HgIn(01-12) [R-3m] deposited on TbN(100) [Fm-3m] | r2SCAN+rVV10 | shortest film–substrate distance: 2.36 Å | potential step due to the interface dipole: 1.22 eV
Fm-3m Au(111) on C2/c Bi2Se3O10(100), fit 2 | r2SCAN+rVV10 | shortest film–substrate distance: 2.64 Å | potential step due to the interface dipole: 0.219 eV